Simulation summary

Within GGA-PBEsol, the Al3B2As5 (11-20) surface (R3m) (3.7-Å-thick slab) is found to have a surface energy of 0.51 J/m^2.

the K2TiBr4I2 (001) surface (C2/m) (6.2-Å-thick slab) was studied in TPSS (remark: doubtful: it includes the strain energy of another functional's geometry), where its surface energy equals 0.03 J/m^2.

Within HSE, the K3InBr4 (100) surface (I4/mmm) (13.1-Å-thick slab) is found to have an ionisation energy of 5.10 eV.

The Hf_Y defect in YNiAl5 (P4/mmm) (Hf doping level: 16.7%) was studied in MS-PBEl, where its DOS within ~0.4 eV of EF equals 0.330 states/eV per atom.

Within HSE, the V_Ni⁰ defect (8-fold site) in LaNi3Cu (Imma) (calculated in a cell of 30 atoms) is found to have a DOS within ~0.4 eV of EF of 0.357 states/eV per atom.

Al substituting for Se (site 2 of 3) in HfSe3 (P21/m) (1 in 24) was studied in PET-OMat-S+D3(BJ) (machine-learned potential), where its substitution energy E_sub equals 0.02 eV.

Within r²SCAN, the LaSn (001) surface (Cmcm) (13.2-Å-thick slab) is found to have a workfunction of 3.08 eV.

Within PBEsol+DMFT, the V_Ti⁰ defect in TiFe2Al (P4/mmm) (calculated in a cell of 32 atoms) is found to have a highest long-lived on-site d-electron moment in the paramagnetic (PM) phase of 1.085 μB and a largest equal-time local magnetic moment of any d shell of 2.005 μB.